Calculations on DyNaSSe in R3m with SevenNet-0 (machine-learned potential) (remark: without LO-TO splitting) yield an ω_max(Γ) of 233 cm-1. With r2SCAN+rVV10, we obtain for Sn2CdMgO4 in Pmm2 a lowest photon energy hν with α ≥ 10 μm⁻¹ of 1.560 eV, an optical reflectivity at a wavelength of 589 nm of 26.08 %, an index of refraction at 589 nm of 2.631, an optical extinction coefficient at a wavelength of 589 nm of 1.026, an index of refraction at 193 nm of 1.661 and an optical extinction coefficient at a wavelength of 193 nm of 1.220. Calculations on TiZr2Se6 in P-31m with rev-vdW-DF2 yield a density of states N(E) averaged over approximately EF ± 0.2 eV of 0.171 states/eV per atom. With HSE06+D3, we obtain for C14H14N4O6 in P-1 a calculated lowest direct band-gap energy E_dir of 3.603 eV.